Simulation summary

compound; symmetry; theory; magnetic moment at the Al site [Bohr magnetons]
La12Ga5Al; Immm; r2SCAN; -0.05